## CHfSiO6 (P1, No. 1), ε_biax = +3% in the (100) plane
PBEsol results
remark: doubtful
average electron effective mass: 2.14 m_e

## zinc-blende GaP (F-43m)
PBEsol results
average electron effective mass: 0.32 m_e
experiment: electron mass = 0.25 m_e (n-type, cyclotron mass, B along [100], pulsed-field cyclotron resonance)

## ordered Cd0.5Zn0.5Te (P-4m2, No. 115), +1.6% [001] uniaxial strain
PBEsol results
average electron effective mass: 0.07 m_e

## MnGeO4 (Cmmm, No. 65)
PBE results
average electron effective mass: 0.44 m_e

## CuP2SbSe6 (P-31c, No. 163), ε_biax = +0.8% in the (11-20) plane
GLLB-SC results
average electron effective mass: 0.19 m_e

## GeTi2O6 (C2, No. 5)
PBEsol results
remark: doubtful
average electron effective mass: 1.66 m_e

## ordered In0.75Ga0.25Se0.625S0.375 (P3m1, No. 156)
LDA results
remark: doubtful: the gap is so narrow that the bands may be inverted
average electron effective mass: 0.06 m_e

## LuGaAl2O6 (R3)
PBE results
average electron effective mass: 0.35 m_e

## MgZn2S3 (Imm2, No. 44)
LAK results
average electron effective mass: 0.25 m_e

## Sc2YInN4 (Pmm2, No. 25)
PBE results
average electron effective mass: 0.27 m_e

## K6ZnTe4 (P63mc), -1% biaxial strain in the (0001) plane
PBE results
average electron effective mass: 0.27 m_e

## Mg4Zn3O7 (Cm), +3% uniaxial strain along [001]
LDA results
average electron effective mass: 0.27 m_e

## Zn2SSe (P3m1), +2% biaxial strain in the (0001) plane
PBEsol results
average electron effective mass: 0.12 m_e

## PF5 (pentafluorophosphorane) (P63/mmc, No. 194), lattice fixed to that of AsF5
optB88-vdW results
average electron effective mass: 1.13 m_e

## MgZnSi2N4 (P21)
PBEsol results
average electron effective mass: 0.35 m_e

## Li4SiCO6 (C2, No. 5)
PBE results
average electron effective mass: 0.68 m_e

## GaSbSe3, free-standing 2D crystal
optB86b-vdW results
average electron effective mass: 0.33 m_e

## LaBiAl2O6 (R32)
LDA results
average electron effective mass: 0.32 m_e

## MgGeN2 (magnesium germanium nitride) (P3m1, No. 156)
PBEsol results
remark: doubtful: the gap is so narrow that the bands may be inverted
average electron effective mass: 0.12 m_e

## ordered In0.25Al0.75P0.5As0.5 (R3m, No. 160), at 4 GPa
r2SCAN results
average electron effective mass: 0.33 m_e

## Na2In2GeS6 (Cc, No. 9)
PBE results
average electron effective mass: 0.30 m_e

## Li2SrSnS4 (I-42m, No. 121), +2.4% [100] uniaxial strain
PBE+D3(BJ) results
remark: doubtful
average electron effective mass: 0.80 m_e

## Na6TaNbO16 (C2)
PBE results
average electron effective mass: 1.68 m_e

## YSc6InN8 (C2/m), +1.5% biaxial strain in the (001) plane
PBEsol results
average electron effective mass: 0.25 m_e

## ordered Li2TiSi0.5Ge0.5O5 (P-4m2, No. 115)
r2SCAN results
average electron effective mass: 2.46 m_e

## InScO3 (P63/mmc, No. 194)
r2SCAN+rVV10 results
average electron effective mass: 0.31 m_e

## ordered AlIn0.5Ga0.5O3 (P-6m2, No. 187)
PBE results
average electron effective mass: 0.27 m_e

## ScInAlN3 (C2/m, No. 12), ε_biax = -2.4% in the (100) plane
LDA results
remark: doubtful
average electron effective mass: 0.77 m_e

## CsGeI2Br (Pmmm, No. 47)
r2SCAN results
average electron effective mass: 0.21 m_e

## Sn3TiS5Se3 (P3m1, No. 156)
rVV10 results
average electron effective mass: 0.73 m_e

## ScF3 (scandium(III) fluoride) (Pnma, No. 62)
PBE results
average electron effective mass: 3.58 m_e

## Cu2InGaO4 (C2/m)
AM05+U results
average electron effective mass: 0.37 m_e